When a rearranged form of amorphous Al2O3 with OH, after adsorbing 3.6 HF per nm² (1.11 nm² cell) is calculated with r2SCAN+rVV10 (remark: a rebuilt layer, which a real surface needn't reach; from a provisional projection; one patch of a glass that a learned potential made), the mean ICOHP of the intact O–Al back bonds before modification, for surface O bonded to 1 H of the added atoms is -4.98 eV and the mean ICOHP of the intact O–Al back bonds after modification, for surface O bonded to 1 added H is -4.67 eV.
We ran r2SCAN+rVV10 on Al(110) + 4.4 Br/nm² (adsorbed on the bare surface) (0.90 nm² supercell) (remark: from a provisional projection) and found that its pre-modification mean ICOHP of the Al-Al back bonds that survive, at surface Al that becomes bonded to 1 added Br is -2.21 eV and its avg. ICOHP (Al–Al back bonds, intact), after modification, surface Al bound to 1 added Br is -2.04 eV.
When pristine AlN(10-10) after adsorption of 3.2 HF/nm² (0.93 nm² supercell) is calculated with r2SCAN+rVV10 (remark: from a provisional projection), the mean ICOHP of the intact N–Al back bonds before modification, for surface N bonded to 1 H of the added atoms is -6.81 eV and the mean ICOHP of the intact N–Al back bonds after modification, for surface N bonded to 1 added H is -5.52 eV.
When RuAl (110) surface, bare before adsorption, with 1.0 × 10¹⁴ F atoms/cm² adsorbed (1.00 nm² supercell) is calculated with r2SCAN+rVV10 (remark: from a provisional projection; r2SCAN+rVV10's magnetism here may be an artefact), the mean ICOHP of the intact Ru–Al back bonds before modification, for surface Ru bonded to 1 F of the added atoms is -1.94 eV and the mean ICOHP of the intact Ru–Al back bonds after modification, for surface Ru bonded to 1 added F is -1.79 eV.
When initially bare NiAl(110), after adsorbing 17.3 N per nm² (0.92 nm² cell) is calculated with r2SCAN+rVV10 (remark: a rebuilt layer, which a real surface needn't reach; from a provisional projection), the mean ICOHP of the intact Ni–Al back bonds before modification, for surface Ni bonded to 1 N of the added atoms is -1.30 eV and the mean ICOHP of the intact Ni–Al back bonds after modification, for surface Ni bonded to 1 added N is -1.32 eV.